Simulation summary

We ran harmonic transition-state theory on r2SCAN+rVV10//rev-vdW-DF2 on the reaction Mo(CH2CHCH2)4* → Mo(CH2CHCH2)3(CH2CHCH)* + H* on Mo(110) (remark: the same calculation in rev-vdW-DF2 missed its lab check on barriers; the barrier may be too low, as DFT didn't follow the whole path) and found that its 200 °C forward rate constant, log10(k/s⁻¹) is 6.5, its 300 °C forward rate constant, log10(k/s⁻¹) is 7.6, its 400 °C forward rate constant, log10(k/s⁻¹) is 8.4, its log10 of the reverse rate constant in s⁻¹ at 300 °C, per site at unit coverages is -33.4 and its log10 of the reactive sticking coefficient at 300 °C is 0.0.